{"formula": "(100)-oriented Ag2 Sn1 surface", "sg": "I4/mmm, #139", "case": "5.5 Å slab", "xc": "DFT (r2SCAN)", "work function [eV]": 4.0}